Calculated properties

We ran PBEsol + SOC on hexagonal Au₅Sr (space group P6/mmm, #191) and found that its phonon-limited resistivity at 300 K is 16.0 μΩ cm.
We ran DFT-r2SCAN on tetragonal Al₂Ru₂YB (space group P4/mmm, #123) and found that its phonon-limited resistivity at 300 K is 26.0 μΩ cm.
We ran DFT-r2SCAN on LaPtGe (space group I41md) and found that its phonon-limited resistivity at 300 K is 120.0 μΩ cm.
We ran DFT-r2SCAN on hexagonal SnPdY (space group P6̄2m, #189) and found that its phonon-limited resistivity at 300 K is 29.0 μΩ cm.
We ran DFT-r2SCAN on cubic Ga₇Ni₃ (space group Im3̄m, #229) and found that its phonon-limited resistivity at 300 K is 15.0 μΩ cm.
We ran PBEsol + SOC on tetragonal Ir₂MgSrSi (space group P4/nmm, #129) and found that its phonon-limited resistivity at 300 K is 18.0 μΩ cm.
We ran DFT-PBEsol on Ti5P3 (space group Pnma) and found that its phonon-limited resistivity at 300 K is 190.0 μΩ cm.
When orthorhombic V₅B₆ (space group Cmmm, #65) is calculated with DFT-r2SCAN, the phonon-limited resistivity at 300 K is 13.0 μΩ cm.
When orthorhombic Sn₂Y (space group Cmcm, #63) is calculated with DFT-r2SCAN, the phonon-limited resistivity at 300 K is 21.0 μΩ cm.
When hexagonal Zr₅Hf (space group P6/mmm, #191) is calculated with PBEsol + SOC, the phonon-limited resistivity at 300 K is 37.0 μΩ cm.
We ran PBEsol + SOC on L12 ScPt3 (space group Pm-3m) and found that its phonon-limited resistivity at 300 K is 17.0 μΩ cm.
We ran DFT-r2SCAN on orthorhombic NiGe (space group Pnma) and found that its phonon-limited resistivity at 300 K is 11.0 μΩ cm. Measurements on NiGe (Pnma) find a resistivity of 16 μΩ cm (film, germanide formed on Ge at 300-500 C).
We ran DFT-r2SCAN on La5Ru3Ga2 (space group I213) and found that its phonon-limited resistivity at 300 K is 240.0 μΩ cm.
When tetragonal Sn₃NiSr (space group I4mm, #107) is calculated with PBEsol + SOC, the phonon-limited resistivity at 300 K is 21.0 μΩ cm.
We ran DFT-r2SCAN on orthorhombic Pd₄SrB (space group Pnma, #62) and found that its phonon-limited resistivity at 300 K is 19.0 μΩ cm.
We ran DFT-r2SCAN on tetragonal AgPd₂La₂ (space group P4/mbm, #127) and found that its phonon-limited resistivity at 300 K is 55.0 μΩ cm.